Calculated properties

BiSb3S6 in Cm by MVS -> computed smallest direct gap 1.045 eV
La3NOS2 in C2/m by DFT-HSE06 -> computed smallest direct gap 2.925 eV